Simulation summary

Formula	Symmetry	Theory	Remark	Result
SnZrO4	I-4m2	r²SCAN	signs depend on the cell's orientation	electro-optic coefficient r51 3.25 pm/V; electro-optic coefficient r13 1.90 pm/V
Ba2MoO3F4	Cc	r²SCAN	signs depend on the cell's orientation	electro-optic coefficient r33 13.4 pm/V; electro-optic coefficient r31 -10.3 pm/V; electro-optic coefficient r51 7.34 pm/V; electro-optic coefficient r53 -6.93 pm/V; electro-optic coefficient r23 4.87 pm/V; electro-optic coefficient r21 -4.55 pm/V